Q: What does r²SCAN+rVV10 give for the reaction Ga(CH3)3(g) → Ga(CH3)2* + CH3* (dissociative adsorption; Ga(CH3)2 goes to the N rest atom and CH3 to the In adatom) at an adatom and the nearest rest atom (bare In and bare N) on clean InN(000-1)-(2×2) with In adatoms (periodic surface cell, 1.30 nm²)?
A: The new Ga-N bond length in the product is 1.87 Å and the new C-In bond length in the product is 2.15 Å.